DFT results

When Tl2US3 (space group P21/m) is calculated with r2SCAN+rVV10 shifted to the HSE06 gap, the refractive index at long wavelengths is 2.58, the electronic permittivity is 6.66, the refractive index at 589 nm is 2.83, the birefringence at long wavelengths is 0.109, the birefringence at 589 nm is 0.327 and the onset of direct absorption at 1 per μm is 2.19 eV. We ran r2SCAN shifted to the HSE06 gap on Na₃AsS₄ (space group P4̄2₁c, tetragonal) and found that its refractive index at long wavelengths is 2.10, its electronic permittivity is 4.40, its refractive index at 589 nm is 2.19, its birefringence at long wavelengths is 0.013, its birefringence at 589 nm is 0.016 and its onset of direct absorption at 1 per μm is 3.62 eV. We ran r2SCAN+rVV10 shifted to the HSE06 gap on GaSnBr₃ (space group R3c, rhombohedral) and found that its refractive index at long wavelengths is 2.25, its electronic permittivity is 5.05, its refractive index at 589 nm is 2.38, its birefringence at long wavelengths is 0.055, its birefringence at 589 nm is 0.066 and its Abbe number is 12. We ran r2SCAN+rVV10 shifted to the HSE06 gap on C13H18N2O5 (space group P21) and found that its refractive index at long wavelengths is 1.66, its electronic permittivity is 2.76, its refractive index at 589 nm is 1.69, its birefringence at long wavelengths is 0.165, its birefringence at 589 nm is 0.186 and its Abbe number is 35. When PbLuAuS₃ (space group Cmcm, orthorhombic) is calculated with r2SCAN shifted to the HSE06 gap, the refractive index at long wavelengths is 2.90, the electronic permittivity is 8.40, the refractive index at 589 nm is 3.32, the birefringence at long wavelengths is 0.190, the birefringence at 589 nm is 0.338 and the onset of direct absorption at 1 per μm is 2.45 eV. When Rb₂BaZn₂S₄ (space group C2/m, monoclinic) is calculated with r2SCAN+rVV10 shifted to the HSE06 gap, the refractive index at long wavelengths is 2.04, the electronic permittivity is 4.16, the refractive index at 589 nm is 2.12, the birefringence at long wavelengths is 0.052, the birefringence at 589 nm is 0.057 and the Abbe number is 17. We ran r2SCAN shifted to the HSE06 gap on RbPd₂H (space group Fd3̄m, cubic) and found that its refractive index at long wavelengths is 3.06, its electronic permittivity is 9.38, its refractive index at 589 nm is 4.53, its onset of direct absorption at 1 per μm is 1.61 eV, its calculated onset above band gap is 0.40 eV and its onset of direct absorption at 10 per μm is 2.17 eV. We ran r2SCAN+rVV10 shifted to the HSE06 gap on RbPb₂LaBr₈ (space group P2/m, monoclinic) and found that its refractive index at long wavelengths is 1.96, its electronic permittivity is 3.83, its refractive index at 589 nm is 2.03, its birefringence at long wavelengths is 0.066, its birefringence at 589 nm is 0.074 and its Abbe number is 18. We ran r2SCAN+U shifted to the HSE06 gap on NbVO₄ (space group C2/m, monoclinic) and found that its refractive index at long wavelengths is 2.14, its electronic permittivity is 4.59, its refractive index at 589 nm is 2.23, its birefringence at long wavelengths is 0.113, its birefringence at 589 nm is 0.136 and its Abbe number is 15. We ran r2SCAN+rVV10 shifted to the HSE06 gap on RbCuZrSe₃ (space group P2₁/m, monoclinic) and found that its refractive index at long wavelengths is 2.69, its electronic permittivity is 7.21, its refractive index at 589 nm is 3.17, its birefringence at long wavelengths is 0.409, its birefringence at 589 nm is 0.717 and its onset of direct absorption at 1 per μm is 1.64 eV. We ran r2SCAN shifted to the HSE06 gap+SOC on Ba₃Bi₂ (space group P3̄m1, trigonal) and found that its refractive index at long wavelengths is 3.35, its electronic permittivity is 11.2, its refractive index at 589 nm is 3.39, its birefringence at long wavelengths is 0.080, its birefringence at 589 nm is 0.084 and its onset of direct absorption at 1 per μm is 0.66 eV. We ran r2SCAN shifted to the HSE06 gap on BaNd₂Sc₂O₇ (space group P4₂/mnm, tetragonal) and found that its refractive index at long wavelengths is 2.01, its electronic permittivity is 4.05, its refractive index at 589 nm is 2.05, its birefringence at long wavelengths is 0.012, its birefringence at 589 nm is 0.012 and its Abbe number is 40. When LiPbClF2 (space group Cmcm) is calculated with r2SCAN shifted to the HSE06 gap+SOC, the refractive index at long wavelengths is 1.86, the electronic permittivity is 3.45, the refractive index at 589 nm is 1.91, the birefringence at long wavelengths is 0.092, the birefringence at 589 nm is 0.107 and the Abbe number is 25. When eulytite (Bi₄Si₃O₁₂) is calculated with r2SCAN shifted to the HSE06 gap+SOC, the refractive index at long wavelengths is 1.99, the electronic permittivity is 3.98, the refractive index at 589 nm is 2.05, the Abbe number is 27, the onset of direct absorption at 1 per μm is 4.79 eV and the calculated onset above band gap is 0.07 eV. In experiments on Bi4Si3O12 (I-43d), the refractive index is 2.05 (eulytine, at 589 nm). We ran r2SCAN+rVV10 shifted to the HSE06 gap on C₈H₁₁NO₇ (space group P1̄, triclinic) and found that its refractive index at long wavelengths is 1.78, its electronic permittivity is 3.17, its refractive index at 589 nm is 1.86, its birefringence at long wavelengths is 0.426, its birefringence at 589 nm is 0.525 and its onset of direct absorption at 1 per μm is 3.24 eV. When Y₂AgP₂O (space group C2/m, monoclinic) is calculated with r2SCAN shifted to the HSE06 gap, the refractive index at long wavelengths is 3.76, the electronic permittivity is 14.2, the refractive index at 589 nm is 3.81, the birefringence at long wavelengths is 0.560, the birefringence at 589 nm is 0.721 and the onset of direct absorption at 1 per μm is 0.43 eV. When Rb₃Nd₂HoTe₆ (space group C2/m, monoclinic) is calculated with r2SCAN+rVV10 shifted to the HSE06 gap, the refractive index at long wavelengths is 2.48, the electronic permittivity is 6.14, the refractive index at 589 nm is 2.79, the birefringence at long wavelengths is 0.166, the birefringence at 589 nm is 0.309 and the onset of direct absorption at 1 per μm is 2.72 eV. When Sm₅DyN₆ (space group C2/m, monoclinic) is calculated with r2SCAN shifted to the HSE06 gap, the refractive index at long wavelengths is 3.46, the electronic permittivity is 12.0, the refractive index at 589 nm is 2.77, the birefringence at long wavelengths is 0.008, the birefringence at 589 nm is 0.005 and the onset of direct absorption at 1 per μm is 0.92 eV. When C₁₆H₂₆Co₂O₄P₂ (space group P1̄, triclinic) is calculated with r2SCAN+rVV10 shifted to the HSE06 gap, the refractive index at long wavelengths is 1.77, the electronic permittivity is 3.14, the refractive index at 589 nm is 1.82, the birefringence at long wavelengths is 0.117, the birefringence at 589 nm is 0.140 and the Abbe number is 24. When RbInGa₂Br₈ (space group P3̄, trigonal) is calculated with r2SCAN+rVV10 shifted to the HSE06 gap, the refractive index at long wavelengths is 1.87, the electronic permittivity is 3.48, the refractive index at 589 nm is 1.93, the birefringence at long wavelengths is 0.038, the birefringence at 589 nm is 0.047 and the Abbe number is 19. When K₃AgMnCl₆ (space group R3̄c, rhombohedral) is calculated with r2SCAN+U+rVV10 shifted to the HSE06 gap, the refractive index at long wavelengths is 1.70, the electronic permittivity is 2.90, the refractive index at 589 nm is 1.73, the birefringence at long wavelengths is 0.028, the birefringence at 589 nm is 0.030 and the Abbe number is 44. When Rb₂MgH₂F₂ (space group I4/mmm, tetragonal) is calculated with r2SCAN shifted to the HSE06 gap, the refractive index at long wavelengths is 1.57, the electronic permittivity is 2.48, the refractive index at 589 nm is 1.59, the birefringence at long wavelengths is 0.036, the birefringence at 589 nm is 0.041 and the Abbe number is 42. We ran r2SCAN shifted to the HSE06 gap+SOC on LaBiS₃ (space group P2₁/c, monoclinic) and found that its refractive index at long wavelengths is 3.02, its electronic permittivity is 9.09, its refractive index at 589 nm is 3.85, its birefringence at long wavelengths is 0.246, its birefringence at 589 nm is 0.702 and its onset of direct absorption at 1 per μm is 2.01 eV. When C12H20N2O6 (space group P-1) is calculated with r2SCAN+rVV10 shifted to the HSE06 gap, the refractive index at long wavelengths is 1.61, the electronic permittivity is 2.58, the refractive index at 589 nm is 1.62, the birefringence at long wavelengths is 0.180, the birefringence at 589 nm is 0.191 and the Abbe number is 58.